First-principles data

Li11Nb12O36 (P1, no. 1) | r2SCAN | G: 66 GPa | Young's modulus E: 164 GPa